Q: What does AM05 give for MnIn (P6/mmm)?
A: The density of states within about 0.2 eV of the Fermi level is 1.057 states/eV per atom, the spin polarisation near the Fermi level is -54.10 % and the largest spin moment on one atom is 2.795 μB.

Q: What does DFT-LDA give for SrMn2Bi2 (P-3m1) (constrained to the CaMn2Bi2 lattice)?
A: The density of states within about 0.2 eV of the Fermi level is 1.284 states/eV per atom, the spin polarisation near the Fermi level is -52.22 % and the largest spin moment on one atom is 3.860 μB.

Q: What does DFT (PBEsol) give for BaSc2Y (P4/mmm)?
A: The density of states within about 0.2 eV of the Fermi level is 2.053 states/eV per atom, the mean Fermi velocity is 1.876 10⁵ m/s, the Drude plasma energy (mean over directions) is 2.987 eV, the Drude plasma energy (in the basal plane) is 3.301 eV, the Drude plasma energy (along c) is 2.228 eV and the resistivity times mean free path, ρλ (mean over directions) is 13.49 10⁻¹⁶ Ω m².

Q: What does DFT (r2SCAN) give for AlZr3 (Pmm2)?
A: The density of states within about 0.2 eV of the Fermi level is 0.955 states/eV per atom, the mean Fermi velocity is 2.505 10⁵ m/s, the Drude plasma energy (mean over directions) is 3.188 eV and the resistivity times mean free path, ρλ (mean over directions) is 15.61 10⁻¹⁶ Ω m².

Q: What does hybrid DFT (HSE06) give for A15 trivanadium silicide (Pm-3n) (uniaxial strain ∥ [111]: -0.8%)?
A: The density of states within about 0.2 eV of the Fermi level is 1.079 states/eV per atom, the energy relative to the unstrained cell is 0.709 meV/atom and the uniaxial stress, positive in tension is -1.016 GPa.

Q: What does hybrid DFT (HSE06) give for Hg2GaAl (C2/m) (on the lattice of Zn2GaAl)?
A: The density of states within about 0.2 eV of the Fermi level is 0.267 states/eV per atom and the mean Fermi velocity is 14.01 10⁵ m/s.

Task: estimate the PBEsol+SOC result for MgZrAuZn (F-43m).
Answer: density of states within about 0.2 eV of the Fermi level 0.397 states/eV per atom and mean Fermi velocity 5.662 10⁵ m/s

Q: What does hybrid DFT (HSE06) give for ScAgZnAl (F-43m) (remark: doubtful: the average over energy may be far from the value at the Fermi level itself, and can even change the other way)?
A: The density of states within about 0.2 eV of the Fermi level is 0.264 states/eV per atom.

Q: What does LDA (VWN) give for Ba4ZnCd (Cmmm) (-4.5% biaxial strain in the (001) plane)?
A: The density of states within about 0.2 eV of the Fermi level is 1.063 states/eV per atom.

Q: What does LAK give for Sn2MoSiO6 (R3)?
A: The density of states within about 0.2 eV of the Fermi level is 0.368 states/eV per atom, the spin polarisation near the Fermi level is 100 % and the largest spin moment on one atom is 1.732 μB.

Q: What does rVV10 give for Ti2SnS2Se4 (P3m1)?
A: The density of states within about 0.2 eV of the Fermi level is 0.195 states/eV per atom, the shear modulus (Hill average) is 20.82 GPa, the Young's modulus (Hill average) is 52.69 GPa, the elastic constant C11 is 111.8 GPa, the elastic constant C12 is 29.01 GPa and the elastic constant C13 is 15.47 GPa.

Q: What does r2SCAN+SOC give for SrLiZn2Ga (Imm2)?
A: The density of states within about 0.2 eV of the Fermi level is 0.486 states/eV per atom.

Task: estimate the r2SCAN+SOC result for W3N (P6322).
Answer: density of states within about 0.2 eV of the Fermi level 0.496 states/eV per atom

Task: estimate the DFT (PBEsol) result for In5N4P (R3m).
Answer: density of states within about 0.2 eV of the Fermi level 0.062 states/eV per atom, shear modulus (Hill average) 39.24 GPa, Young's modulus (Hill average) 105.5 GPa, elastic constant C11 176.0 GPa, elastic constant C12 85.50 GPa and elastic constant C13 71.65 GPa

Task: estimate the hybrid DFT (HSE06) result for LiMgIrSn (F-43m).
Answer: density of states within about 0.2 eV of the Fermi level 0.337 states/eV per atom, mean Fermi velocity 9.438 10⁵ m/s, shear modulus (Hill average) 51.89 GPa, Young's modulus (Hill average) 135.1 GPa, elastic constant C11 147.3 GPa and elastic constant C12 96.83 GPa

Task: estimate the hybrid DFT (HSE06) result for BaRuCoAs2 (I-4m2).
Answer: density of states within about 0.2 eV of the Fermi level 0.310 states/eV per atom, shear modulus (Hill average) 51.35 GPa, Young's modulus (Hill average) 128.8 GPa, elastic constant C11 186.8 GPa, elastic constant C12 50.28 GPa and elastic constant C13 55.55 GPa

Task: estimate the HSE06+D3(BJ) result for iron(II) sulfide (FeS) (P4/nmm) (uniaxial strain ∥ [100]: -1%).
Answer: density of states within about 0.2 eV of the Fermi level 0.280 states/eV per atom, mean Fermi velocity 4.928 10⁵ m/s, energy relative to the unstrained cell 0.431 meV/atom and uniaxial stress, positive in tension -0.701 GPa

Task: estimate the HISS result for ScMgAl (Imma).
Answer: density of states within about 0.2 eV of the Fermi level 0.579 states/eV per atom, shear modulus (Hill average) 50.10 GPa, Young's modulus (Hill average) 121.0 GPa, Poisson's ratio (Hill average) 0.208, longitudinal speed of sound in a polycrystal 7.201 km/s and transverse speed of sound in a polycrystal 4.373 km/s

Task: estimate the WC result for Ni3CuAl2 (P3m1).
Answer: density of states within about 0.2 eV of the Fermi level 0.913 states/eV per atom, spin polarisation near the Fermi level -25.86 % and largest spin moment on one atom 0.316 μB

Task: estimate the BEEF-vdW result for Zr2VC2N (I4/mmm) (constrained to the Zr2TaC2N lattice).
Answer: density of states within about 0.2 eV of the Fermi level 0.541 states/eV per atom, spin polarisation near the Fermi level 51.51 % and largest spin moment on one atom 1.200 μB

Q: What does DFT-LDA give for Sc2ZrZnN (P4/mmm)?
A: The density of states within about 0.2 eV of the Fermi level is 0.424 states/eV per atom.

Task: estimate the DFT-LDA result for PbHgSeTe (P-6m2).
Answer: density of states within about 0.2 eV of the Fermi level 0.132 states/eV per atom

Task: estimate the WC result for Ir2AuZn3 (P4/mmm).
Answer: density of states within about 0.2 eV of the Fermi level 0.283 states/eV per atom

Task: estimate the DFT-LDA result for Sn2S2SeTe (P3m1) (+1% uniaxial strain along [1-100], other dimensions held).
Answer: density of states within about 0.2 eV of the Fermi level 0.232 states/eV per atom

Q: What does r2SCAN+SOC give for CaIrSn (P4/nmm) ((001) plane strained biaxially by +1.5%)?
A: The density of states within about 0.2 eV of the Fermi level is 0.495 states/eV per atom, the energy relative to the unstrained cell is 5.252 meV/atom and the mean in-plane stress, positive in tension is 2.371 GPa.

Q: What does AM05 give for cesium hexabromotungstate(V) (CsWBr6) (R-3m)?
A: The density of states within about 0.2 eV of the Fermi level is 1.293 states/eV per atom.

Task: estimate the r2SCAN+SOC result for ReGe (P213).
Answer: density of states within about 0.2 eV of the Fermi level 0.713 states/eV per atom

Task: estimate the DFT-LDA result for Pd3In (Pm-3m) (+1.6% strain along [110], no Poisson relaxation).
Answer: density of states within about 0.2 eV of the Fermi level 0.863 states/eV per atom and mean Fermi velocity 3.363 10⁵ m/s

Q: What does MS2 give for L12 TiIr3 ((111) plane strained biaxially by +2%)?
A: The density of states within about 0.2 eV of the Fermi level is 0.688 states/eV per atom, the mean Fermi velocity is 4.636 10⁵ m/s, the energy relative to the unstrained cell is 25.70 meV/atom and the mean in-plane stress, positive in tension is 13.73 GPa.

Q: What does LAK give for MoGeSi (F222)?
A: The density of states within about 0.2 eV of the Fermi level is 0.245 states/eV per atom.

Task: estimate the DFT (PBEsol) result for Sc2Pt4Cu2B (I4/mmm).
Answer: density of states within about 0.2 eV of the Fermi level 0.557 states/eV per atom

Q: What does rev-vdW-DF2 give for SnZn3Te4 (P-43m)?
A: The density of states within about 0.2 eV of the Fermi level is 0.197 states/eV per atom.